Calculated properties

Within r2SCAN+D3(BJ), the point defect Ti<sub>Zr</sub> in zirconium telluride ZrTe<sub>3</sub> (#11) (1 in every 8 substituted) is found to have a lattice constant a of 5.895 Å, a lattice constant b of 3.900 Å, a lattice constant c of 10.19 Å, a mean distance from the doped site to its 8 nearest neighbours of 2.934 Å and a change in volume per atom of -0.847 %.
Within r²SCAN, the intermetallic MoCo<sub>2</sub>(10-10) surface (#194) (8.0 Å thick layer) (remark: doubtful) is found to have a work function of 4.60 eV.
Within LDA, the point defect Sb<sub>Mo</sub> in δ1-MoN (doped with 25% antimony) is found to have a density of states within about 0.4 eV of the Fermi level of 0.448 states/eV per atom.
the intermetallic Rh<sub>2</sub>Cu<sub>2</sub>Zn<sub>3</sub>(0001) surface (#166) (12.0 Å thick layer) was studied in r²SCAN, where its mean distance to the nearest neighbour equals 2.472 Å, its distance between the film's outermost nuclei equals 10.69 Å and its shortest distance between two atoms equals 2.383 Å.
Within WC, intermetallic AuCu<sub>4</sub>Mg<sub>3</sub>Zn (#42) (remark: doubtful: it includes the strain energy of another functional's geometry) is found to have a formation energy of -0.12 eV/atom.
The point defect v<sub>Sb</sub><sup>0</sup> (next to 1 Se and 5 Te) in Sb<sub>2</sub>SeTe<sub>2</sub> (#2) (30-atom supercell, referenced to the pure elements) was studied in PET-OMat-S+D3(BJ) (machine-learned potential), where its formation energy equals 1.33 eV.
A (100) film of magnesium lanthanum iridium germanide MgLaIrGe<sub>2</sub> (thickness ≈ 12 Å) was studied in rev-vdW-DF2, where its work function equals 3.72 eV.
Within vdW-DF3-opt1, the intermetallic TaCu(110) surface (#129) (7.9 Å thick layer) is found to have a work function of 4.61 eV.
Within HSE06, the point defect Se<sub>Ag</sub><sup>0</sup> in calcium lanthanum silver selenide CaLaAgSe<sub>3</sub> (#63) (supercell size: 36 atoms) (remark: doubtful: the cell's symmetry or starting geometry may have kept it from a lower structure) is found to have a calculated widest gap near the Fermi level of 1.457 eV and a calculated gap between filled and empty levels of 0.574 eV.
Within PBEsol, the (100) surface of zirconium tantalum nitride ZrTaN<sub>3</sub> (#62) (8.6 Å thick layer) is found to have an electron affinity of 4.84 eV.
The point defect Mg<sub>Zn</sub> in intermetallic Sr<sub>2</sub>Ag<sub>3</sub>Zn (#69) (1 in every 6 substituted) was studied in r²SCAN, where its substitution energy equals 0.36 eV.
Within PBEsol, the point defect Ga<sub>Al</sub><sup>0</sup> (3-fold site) in Al<sub>2</sub>Ga<sub>5</sub>N<sub>5</sub>P<sub>2</sub> (#1) (28-atom supercell, referenced to the pure elements) is found to have a formation energy of 1.34 eV.